Computed values

According to r²SCAN, Sr4OF6 (space group P42/nmc) has a mean Bader charge (Sr) of 1.68 e, a mean Bader charge (O) of -1.52 e and a mean Bader charge (F) of -0.86 e.
At the r²SCAN level, Pd2Ni3 (space group R-3m) shows a calculated band gap of 0.0 eV.
According to r²SCAN+U, NiP4O11 (space group P2_1/c) has an effective density of valence states at 300 K of 1.3e+21 per cm³, a distance to the next valence band of its spin of 0.00 eV and a distance to the valence top of the other spin of 0.27 eV.
According to r²SCAN+rVV10, CeAuBi2 (space group P4/nmm) has a shear modulus of 26.8 GPa, a Young's modulus of 70.7 GPa, a Poisson ratio of 0.32, a density of 11.7 g/cm³, a hydrostatic bulk modulus of 64.8 GPa and a universal anisotropy index of 0.58.
According to r²SCAN, TaCa2N3 (space group Cmc2_1) has an electron mass (along c) of 0.88 m_e, an electron mass (along a) of 1.4 m_e and an electron mass (along b) of 3.0 m_e.
At the r²SCAN+rVV10 level, KAgYCl6 (space group C2) shows an electron density of states mass of 13 m_e, an effective density of conduction states at 300 K of 1.2e+21 per cm³, a distance to the next conduction band of its spin of 4.15 eV, a hole mass of 7.8 m_e, a hole density of states mass of 6.4 m_e and an effective density of valence states at 300 K of 4e+20 per cm³.
At the r²SCAN level, LaSi3N5 (space group P2_12_12_1) shows an elastic constant (C44) of 103 GPa, an elastic constant (C55) of 98.8 GPa and an elastic constant (C66) of 127 GPa.
At the r²SCAN level, YCeNa2S4 (space group P2/m) shows a volume of 24 Å³ per atom.
At the r²SCAN level, Al2Co (space group P4/mmm) shows a bulk modulus of 134 GPa.
At the r²SCAN level, Ga6ZnMg (space group P4/mmm) shows a unscreened plasma energy of free electrons of 9.50 eV, a least unscreened plasma energy over polarisations of 9.17 eV, a lowest plasmon of 13.70 eV, a plasmonic quality −ε1/ε2 at 633 nm of 2.7, a sunlight absorbed by an opaque piece of 9 % and a daylight through a 10 nm film of 9 %.
At the r²SCAN level, AlGa2Au4Ca (space group R-3m) shows a width of hyperbolic range of 0.00 eV and a mean interband ε2 from 800 to 2500 nm of 50.
At the r²SCAN level, Al5Rh2 (space group P6_3/mmc) shows an absorption of a small sphere in water (400 to 700 nm) of 12 μm²/μm³ and an absorption of a small sphere in water (700 to 1350 nm) of 4.9 μm²/μm³.